Simulation summary

Dy2Pt9Ge3 (space group C2/c) by r2SCAN meta-GGA => ΔEf -0.84 eV atom⁻¹
strontium zinc vanadium oxide (SrZnV2O7) (space group P21/c) by r2SCAN meta-GGA => calculated bandgap energy 3.20 eV